formula & system & functional & remark & result \\
\hline
Ca-substituted Pbca HfO$_{2}$ (antipolar orthorhombic), Ca/(all cations) = 6.25%, compensating O vacancy site fraction = 3.12% & ε$_{xx}$ = ε$_{yy}$ = -2% referred to the polar phase's (111) plane, this phase's own lowest-energy orientation, one SQS realization, Hf$_{30}$Ca$_{2}$O$_{62}$ & HSE06 on r2SCAN+rVV10 geometries & not checked against measurements & computed electronic band gap (counting any defect levels) 5.60 eV \\
t-phase HfO$_{2}$ (space group P42/nmc) with 3.12 cation% La and 3.12 cation% P & no applied stress, one SQS realization with cell contents Hf$_{30}$LaPO$_{64}$ & HSE06 on r2SCAN+rVV10 geometries & not checked against measurements; the tetragonal cell is distorted, and is tetragonal only on average & computed electronic band gap (counting any defect levels) 6.27 eV \\
rock salt AlN with C on 4.17% of the anion sites and O on 4.17% of the anion sites & unstrained Al$_{48}$C$_{2}$N$_{44}$O$_{2}$ supercell & PBEsol & the same calculation in HSE06 missed its lab check & computed electronic band gap (counting any defect levels) 4.16 eV \\
α-In$_{2}$Se$_{3}$-type AlInS$_{2}$Se monolayer, atomic planes S/Al/Se/In/S from bottom to top & polar start, lower cation fourfold and upper cation sixfold coordinated, relaxed & HSE06 on r2SCAN+rVV10 geometries & not checked against measurements; another form is lower than the polar one & computed electronic band gap 1.94 eV \\
rocksalt-structured MgO/BeO superlattice with (111) interfaces & 1 and 1 cation planes in turn, stress-free, space group R3 & DD-PBE0 on r2SCAN+rVV10 geometries & not checked against measurements; the rock-salt cell is probably only metastable; the structure is a saddle, not a minimum & computed electronic band gap 8.35 eV \\
bilayer of GaSe-type Ga2SSe (Se-Ga-Ga-S from the bottom) on ZrS2 in AbC BccB stacking & stacking order: bottom → top, anions: uppercase, in-plane lattices: strained to match & LDA & not checked against measurements & computed electronic band gap 0.51 eV \\
bilayer of GaSe-type GaInS2 (S-Ga-In-S from the bottom) on HfSe2 in AbC AccA stacking & stacking order: bottom → top, anions: uppercase, in-plane lattices: strained to match & LDA & not checked against measurements & computed electronic band gap 0.25 eV \\
ZrO$_{2}$ (Pca2₁) & in-plane cell vectors of the polar phase's (101) plane scaled by -1% biaxial strain, own orientation of lowest energy & HSE06 on r2SCAN+rVV10 geometries & not checked against measurements & computed electronic band gap 5.52 eV \\
wurtzite AlN with 8.33% Mg and 8.33% Zr on the cation sublattice & (0001) film, +2% biaxial strain, Al$_{40}$Mg$_{4}$Zr$_{4}$N$_{48}$ SQS cell, homogeneous polarization switching via the h-BN-like structure & HSE06 on r2SCAN+rVV10 geometries & - & computed electronic band gap (at the transition state) 2.76 eV \\
anatase-phase TiO$_{2}$ in which 1 In and 1 Ta replace Ti atoms in a cell of 16 formula units & lowest in energy of the configurations tested, no applied stress, space group Pm & HSE06 on r2SCAN+rVV10 geometries & not checked against measurements & computed electronic band gap 3.69 eV \\
perovskite BaTiO3 with 2 Ca for Ba and 2 Hf for Ti in 8 formula units & one quasi-random cell, stress-free, space group Cm & DD-PBE0 on r2SCAN+rVV10 geometries & not checked against measurements & computed electronic band gap 4.12 eV \\
6-layer WSe$_{2}$ stacked AbA CaC AbA CaC AbA BcB from the bottom up & registry given bottom first, anions in caps & r2SCAN+rVV10 & not checked against measurements & computed electronic band gap 1.22 eV \\